Q: What does BEEF-vdW on rev-vdW-DF2 geometries give for an ordered monolayer of the alcohol C12H26O (R-OH → RO* + ½ H2, R = dodecyl) on pristine (0001) facet of Co (4.76 molecules per nm², 1 per cell) (remark: this kind of calculation missed its lab check; such changes were mostly too negative)?
A: The coating-induced work function change is -1.95 eV.

Q: What does rev-vdW-DF2 give for an ordered monolayer of the thiol C6H5F9S (R-SH → RS* + H*, R = 1H,1H,2H,2H-perfluorohexyl, H* on a surface anion) on uncoated GaN(10-10) substrate (2.43 molecules per nm², 2 per cell) (remark: this kind of calculation missed its lab check; such changes were mostly too negative)?
A: The ΔWF upon coating (vacuum-level offset, band bending not included) is -0.05 eV.

Q: What does optB88-vdW on rev-vdW-DF2 geometries give for an ordered monolayer of the carboxylic acid C13H23F3O2 (R-COOH → RCOO* + ½ H2, R = 12,12,12-trifluorododecyl) on pristine (111) facet of Pt (4.28 molecules per nm², 2 per cell) (remark: this kind of calculation missed its lab check; such changes were mostly too negative; noisy by about 0.05 eV)?
A: The coating-induced work function change is -0.57 eV.

Task: estimate the rev-vdW-DF2 result for an ordered monolayer of the phosphonic acid C11H25O4P (R-PO(OH)2 → RPO3H* + ½ H2, R = 11-hydroxyundecyl) on uncoated NiAl(110) substrate (4.33 molecules per nm², 1 per cell) (remark: this kind of calculation missed its lab check; such changes were mostly too negative).
Answer: coating-induced work function change -1.82 eV

Q: What does BEEF-vdW on rev-vdW-DF2 geometries give for an ordered monolayer of the sulfonic acid C12H26O3S (R-SO3H → RSO3* + H*, R = dodecyl, H* on a surface anion) on bare α-Al2O3(1-102) (2.74 molecules per nm², 2 per cell) (remark: this kind of calculation missed its lab check; such changes were mostly too negative)?
A: The ΔWF upon coating (vacuum-level offset, band bending not included) is -0.66 eV.

Q: What does r2SCAN+rVV10 on rev-vdW-DF2 geometries give for an ordered monolayer of the phosphonic acid C18H39O3P (R-PO(OH)2 → RPO3* + H2, R = octadecyl) on pristine (111) facet of Al (3.63 molecules per nm², 1 per cell) (remark: this kind of calculation missed its lab check; such changes were mostly too negative; a thicker slab binds a little more weakly)?
A: The coating-induced work function change is -1.23 eV.

Q: What does BEEF-vdW on rev-vdW-DF2 geometries give for an ordered monolayer of the alcohol C10H5F17O (R-OH → RO* + H*, R = 1H,1H,2H,2H-perfluorodecyl, H* on a surface anion) on bare SnO2(110) in the rutile structure (2.33 molecules per nm², 1 per cell) (remark: this kind of calculation missed its lab check; sensitive to the slab's thickness; such changes were mostly too negative)?
A: The ΔWF upon coating (vacuum-level offset, band bending not included) is -0.23 eV.

Q: What does rev-vdW-DF2 give for an ordered monolayer of C6H6O (R-OH → RO* + H*, R = phenyl, H* on a surface anion) on bare w-ZnO(10-10) (3.98 molecules per nm², 2 per cell) (remark: this kind of calculation missed its lab check; such changes were mostly too negative)?
A: The ΔWF upon coating (vacuum-level offset, band bending not included) is -0.12 eV.

Task: estimate the r2SCAN+rVV10 on rev-vdW-DF2 geometries result for an ordered monolayer of the amine C6H7N (R-NH2 → RNH2*, R = phenyl) on bare TiO2(110) in the rutile structure (3.49 molecules per nm², 2 per cell) (remark: this kind of calculation missed its lab check; sensitive to the slab's thickness; such changes were mostly too negative).
Answer: ΔWF upon coating (vacuum-level offset, band bending not included) -1.87 eV

Q: What does BEEF-vdW on rev-vdW-DF2 geometries give for an ordered monolayer of the sulfonic acid C10H5F17O3S (R-SO3H → RSO3* + ½ H2, R = 1H,1H,2H,2H-perfluorodecyl) on pristine (100) facet of Cu (2.63 molecules per nm², 1 per cell) (remark: this kind of calculation missed its lab check; such changes were mostly too negative)?
A: The coating-induced work function change is 0.25 eV.

Q: What does rev-vdW-DF2 give for an ordered monolayer of the sulfonic acid C6H6O3S (R-SO3H → RSO3* + H*, R = phenyl, H* on a surface anion) on uncoated AlN(10-10) substrate (4.32 molecules per nm², 2 per cell) (remark: this kind of calculation missed its lab check; such changes were mostly too negative)?
A: The ΔWF upon coating (vacuum-level offset, band bending not included) is -1.44 eV.

Q: What does rev-vdW-DF2 give for an ordered monolayer of the phosphonic acid C11H26NO3P (R-PO(OH)2 → RPO3H* + ½ H2, R = 11-aminoundecyl) on pristine (111) facet of Ag (3.97 molecules per nm², 2 per cell) (remark: this kind of calculation missed its lab check; such changes were mostly too negative)?
A: The coating-induced work function change is -1.09 eV.